First-principles data

| Compound | System | Method | Remark | E_seg at the most stable segregation site, relative to a substitutional site in bulk RuAl (negative if bound) [eV] |
|---|---|---|---|---|
| Cl occupying a Ru site at the coincidence-site-lattice Σ9 (221)[1-10] symmetric tilt boundary in CsCl-type RuAl | Γ = 1/0.80 atoms/nm² | GGA-PBEsol | not checked against measurements; the solute relaxes over 1 Å off that site | -1.67 |